Boltzmann equation in r²SCAN, with V's mass set to 157 gives Ca5VO6 (C2/m, #12) (temperature: 300, mass of: V, mass: 157.0) an average phonon linewidth-to-frequency ratio at 300 K from the r2SCAN Boltzmann transport equation with the mass of one element modified of 1.36 %, a Γ_4ph/Γ_total of heat-carrying phonons at 300 K (r2SCAN, BTE, mass of one element changed) of 8.0 % and a phonon mean free path at 50% cumulative lattice thermal conductivity at 300 K (BTE, r2SCAN, one element's mass changed) of 82.6 nm.

HSE06 gives Rb2Zn3O4 (C2/c, #15) a calculated lowest direct bandgap of 3.13 eV.

r2SCAN predicts that YAu2Zn3 (P6/mmm, #191) has a V/N of 17.9 Å3/atom.

r2SCAN gives NaInGe2O6 (C2/c, #15) a r2SCAN electronic dielectric constant of 3.29.

r²SCAN+rVV10 predicts that Ag2HgGeTe2Se2 (C2, #5) has a formation enthalpy of -0.15 eV/atom.

rev-vdW-DF2 gives Ba6Sb3O2 (I4/mmm, #139) a crystallographic density Dx of 5.24 g/cm3, an E_hull (compound itself excluded from the hull) of 45 meV per atom and a density of states at the Fermi level of 0.58 per eV per atom.

PBEsol predicts that Pr2Rh2Cu (Cmce, #64) has a V/N of 20.3 Å3/atom.

r²SCAN+rVV10 gives the (111) SrZnSe2 surface (Pmn2_1, #31) a surface energy σ of 0.54 J/m2.

r2SCAN gives strontium squarate (I4/mcm, #140) a V/N of 12.4 Å3/atom.

r2SCAN gives copper zinc tin sulfide (Pmn2_1, #31) a G-modulus of 32 GPa and a Young's modulus of 84 GPa.

r²SCAN+rVV10 predicts that Na3Cd5 (I-4m2, #119) has a formation enthalpy of -0.06 eV/atom.

HSE06 predicts that SnTaO3 (C2, #5) (remark: without spin-orbit coupling) has a calculated E_gap of 0.06 eV.

r²SCAN+rVV10 gives C40 TaSi2 (P6422) a magnetic moment of 0.00 μ_B/atom.

HSE06 gives TiNb2O6 (P4_2nm, #102) a calculated lowest direct bandgap of 0.80 eV and a calculated band gap including spin-orbit coupling of 0.78 eV.

Boltzmann equation in r²SCAN predicts that MnH6C2P2O6 (P-1) (remark: without scattering by spins) has a ratio of largest to smallest principal lattice thermal conductivity at 300 K from the phonon Boltzmann equation at the r²SCAN level of 1.70, a smallest eigenvalue of the κL tensor at 300 K (r2SCAN-BTE) of 1.56 W/(m·K) and an orientationally averaged κ_lat at 300 K from r2SCAN of 2.06 W/(m·K).

G0W0 from r²SCAN (with r²SCAN's spin-orbit coupling added) gives AgZnInTe3 (Cm, #8) a calculated G0W0+SOC direct band gap of 0.99 eV and a calculated Eg,dir − Eg (G0W0+SOC) of 0.00 eV.

HSE06, on the structure from r²SCAN gives PbSb2O6-type calcium metaantimonate an electronic contribution to the relative permittivity at the HSE06 level of 3.26.

r2SCAN predicts that TiV2N (P4/nmm, #129) has a formation enthalpy of -1.01 eV/atom.

r2SCAN predicts that Y4HfN4 (I4/m, #87) has a bulk elastic modulus of 143 GPa.

r2SCAN predicts that UGeTe4 (Cmc2_1, #36) has a bulk elastic modulus of 17 GPa.

r²SCAN+U predicts that CrP2O7 (P2_1/c, #14) (temperature: 300) has a four-phonon contribution to the total scattering rate of heat-carrying phonons at 300 K (BTE, r2SCAN+U) of 16.4 % and a mean free path at which the normalized cumulative κph reaches 0.5 at 300 K in r²SCAN+U BTE calculations of 52.2 nm.

r²SCANh predicts that SrIn2Se4 (Fddd) has a calculated lowest direct bandgap of 2.72 eV, a calculated band gap including spin-orbit coupling of 2.61 eV, a crystallographic density Dx of 5.05 g/cm3 and an E_hull (compound itself excluded from the hull) of -47 meV per atom.

r2SCAN gives the (100) SnN2 surface (Pa-3, #205) an E_vac − E_VBM of 4.24 eV.

r2SCAN gives the (21-30) MgCu2 surface (P6_3/mmc, #194) a surface energy σ of 1.42 J/m2.

r²SCAN+rVV10 predicts that Pr4Cu2O7 (C2/m) has a crystallographic density Dx of 6.81 g/cm3 and an E_hull (compound itself excluded from the hull) of 37 meV per atom.

PBEsol gives the (211) CaMg4Zn surface (Pmma, #51) a vacuum work function of 3.65 eV.

PBEsol gives Zr2Ge (I4/mcm, #140) a bulk elastic modulus of 130 GPa.

Boltzmann equation in the hybrid HSE06, with Ca's mass set to 24.3 gives Ca2InSbN4 (Pmn2_1, #31) (temperature: 300, grain: 20, mass of: Ca, mass: 24.3) an average lattice thermal conductivity at 300 K from the Boltzmann transport equation (HSE06, mass of one element changed) of 19.51 W/(m·K), a phonon thermal conductivity κph in the best heat-conducting direction at 300 K from HSE06 Boltzmann transport, with the mass of one atomic species altered of 26.02 W/(m·K), a smallest principal value of the HSE06 BTE lattice thermal conductivity tensor at 300 K with the mass of one element artificially altered of 12.15 W/(m·K), a lattice thermal conductivity anisotropy ratio κ_max/κ_min at 300 K (BTE, HSE06, one element's mass changed) of 2.14, an average isotopically pure lattice thermal conductivity at 300 K (BTE, HSE06, atomic mass of one element changed) of 19.73 W/(m·K) and an average phonon linewidth-to-frequency ratio at 300 K from the HSE06 Boltzmann transport equation with the mass of one element altered of 0.85 %.

r²SCAN+rVV10 predicts that the (101) InGaBi2 surface (I-42d, #122) has a surface energy σ of 0.54 J/m2.

r2SCAN predicts that the (0001) Sr5Ta4O15 surface (P-3m1, #164) has an E_vac − E_VBM of 5.27 eV.

r2SCAN predicts that Y2BC2 (I4/mmm, #139) has a crystallographic density Dx of 4.88 g/cm3, an E_hull (compound itself excluded from the hull) of 1 meV per atom, an energy of cohesion of 6.53 eV/atom and a density of states at the Fermi level of 0.46 per eV per atom.

r2SCAN gives ε-Fe5Al8 a V/N of 13.1 Å3/atom.